Computed values

| formula | symmetry | system | method | result |
|---|---|---|---|---|
| S8 Sn1 Ti2 Zr1 | - | two-dimensional crystal, under an in-plane biaxial strain of +4% | PET-MAD-S 1.6 (machine-learned potential) | energy relative to the unstrained structure 29.59 meV per atom; mean normal membrane stress (tension positive) 3.024 N/m |
| Ga6PNAs3Sb | Cm | +1% biaxial strain in the (010) plane | MACE-MPA-0 (machine-learned potential) | energy relative to the unstrained structure 1.699 meV per atom; ⟨σ∥⟩ (tension positive) 1.226 GPa |